First-principles data

Mo3N2 (R-3m); DFT (PBEsol); bulk modulus: 347 GPa